Calculated properties

compound  space group  theory  result  measured
TiB2O5  Pbcn, #60  r2SCAN meta-GGA  density 2.98 g/cm³; energy above competing phases 11 meV/atom; cohesive energy 6.74 eV/atom  -
SnTa3C2  P6_3/mmc, #194  r2SCAN meta-GGA  density 13.54 g/cm³; energy above competing phases 120 meV/atom; cohesive energy 7.53 eV/atom; states at Fermi level 0.36 per eV per atom  -
CsTa12W14Sb4  P4/mmm  r2SCAN meta-GGA  density 14.49 g/cm³; energy above competing phases 38 meV/atom; cohesive energy 7.16 eV/atom; states at Fermi level 0.35 per eV per atom  -
Ag3HgAsO4Te  P2_12_12_1, #19  r2SCAN meta-GGA  density 7.45 g/cm³; cohesive energy 3.19 eV/atom  -
iron rhodium  P4/nmm, #129  r2SCAN meta-GGA  density 9.94 g/cm³; cohesive energy 5.15 eV/atom; states at Fermi level 0.545 per eV per atom  -
manganese dioxide  Pbcn, #60  r²SCAN+U  density 5.28 g/cm³; energy above competing phases 18 meV/atom  MnO2 (β, P42/mnm): density 5.03 g/cm³
InNi4Ho  F-43m, #216  r2SCAN meta-GGA  density 10.14 g/cm³; energy above competing phases -33 meV/atom; states at Fermi level 0.72 per eV per atom  -
La2Cs2S3  R-3m, #166  r²SCAN+rVV10  density 4.14 g/cm³; cohesive energy 4.68 eV/atom  -
V2O5  P4/n  r2SCAN meta-GGA  density 3.41 g/cm³; energy above competing phases -67 meV/atom; cohesive energy 5.84 eV/atom  V2O5 (Pmmn): density 3.352 g/cm³ (295.8 K), cohesive energy 5.6292 eV per atom (0 K)
AgIrY2  Fm-3m, #225  r2SCAN meta-GGA  density 9.23 g/cm³; energy above competing phases 15 meV/atom; cohesive energy 5.19 eV/atom; states at Fermi level 0.56 per eV per atom  -
Co3Ge2  Pnma, #62  r2SCAN meta-GGA  density 8.51 g/cm³; energy above competing phases 53 meV/atom; cohesive energy 4.42 eV/atom; states at Fermi level 0.29 per eV per atom  -
VHf3C3N  I4_132, #214  r2SCAN meta-GGA  density 11.47 g/cm³; energy above competing phases 93 meV/atom; cohesive energy 7.59 eV/atom; states at Fermi level 0.25 per eV per atom  -
Cd8Ag15Ge8BSe32  P1, #1  HSEsol  density 5.82 g/cm³  -
LiBaCdInSe4  I-4  r2SCAN meta-GGA  density 5.06 g/cm³; energy above competing phases 29 meV/atom; cohesive energy 3.44 eV/atom  -
Al3NiCo4Fe2  R-3m, #166  r2SCAN meta-GGA  density 7.03 g/cm³; cohesive energy 4.81 eV/atom; states at Fermi level 0.172 per eV per atom  -
K3Ti8O8N4  P-3m1  r2SCAN meta-GGA  density 4.12 g/cm³; cohesive energy 6.07 eV/atom; states at Fermi level 0.301 per eV per atom  -